## solid Ti(C7H9N)Br4 (C7H9N has SMILES Cc1cccc(C)n1), crystal of discrete molecules, C2, 2 f.u. per primitive cell
rev-vdW-DF2 results
mean bond length ⟨d(Ti–Br)⟩: 2.414 Å
mean bond length ⟨d(Ti–N)⟩: 2.189 Å
closest intermolecular Br···H contact: 2.87 Å
closest intermolecular Br···C contact: 3.49 Å
shortest intermolecular d(H···H): 2.65 Å